First-principles data

non-crystalline ZnO/Ta₂O₅-doped TiO₂ (14 mol% ZnO and 7.5 mol% Ta₂O₅) | r²SCAN+rVV10 (remark: a learned potential made the glass) | Born effective charge averaged over O atoms: -2.59 e | Born effective charge averaged over Ta atoms: 6.34 e | Born effective charge averaged over Ti atoms: 5.24 e | Born effective charge averaged over Zn atoms: 2.42 e
non-crystalline Si₀.₃₆₃₆N₀.₁₈₁₈O₀.₄₅₄₅, point defect O_N, mean across sites, Fermi energy at the valence band edge, with molecular O₂ and molecular N₂ as reference states | r2SCAN (remark: the same calculation in HSE06 failed its lab check in oxides; a learned potential made the glass; a lower structure may be missing) | formation energy in charge state +1: -3.56 eV | formation energy in charge state 0: -1.27 eV | formation energy in charge state -1: 1.83 eV